Computed values

Compound; Symmetry; Case; Functional; Result
hexagonal CuF₃; P6₃22; neutral Vac_Cu center, supercell size: 24 atoms; PBEsol+DMFT; "largest lasting moment of a d shell in the paramagnet 1.769 μB; largest instantaneous moment of a d shell 1.831 μB"
rhombohedral La₂RuNi₃; R3̄m; -; GGA-PBEsol; density of states within about 0.4 eV of the Fermi level 0.798 states/eV per atom